{"compound": "YBi₃S₄Se₂", "space_group": "Pm", "method": "PET-OMAD-S+D3(BJ) (machine-learned potential)", "formation energy [eV/atom]": -0.8}
{"compound": "NiAs-type IrSn", "space_group": "P6₃/mmc", "method": "MS1", "formation energy [eV/atom]": -0.2}
{"compound": "MgAgZn", "space_group": "Imma", "method": "r2SCAN meta-GGA", "formation energy [eV/atom]": -0.2}
{"compound": "IrCu₂Ga", "space_group": "P4/mmm", "method": "HSE06 hybrid DFT", "formation energy [eV/atom]": -0.3}
{"compound": "SrMg₄AsP₇", "space_group": "P1", "method": "r2SCAN meta-GGA", "formation energy [eV/atom]": -0.6}
{"compound": "WRuIrRh", "space_group": "Pmmm", "method": "r2SCAN meta-GGA", "formation energy [eV/atom]": -0.2}
{"compound": "Ir₃WO₈", "space_group": "Immm", "method": "vdW-DF2", "remark": "doubtful: it includes the strain energy of another functional's geometry", "formation energy [eV/atom]": -1.4}
{"compound": "La₃Zn₂Ge", "space_group": "P4/mmm", "method": "optB88-vdW", "remark": "doubtful: it includes the strain energy of another functional's geometry", "formation energy [eV/atom]": -0.5}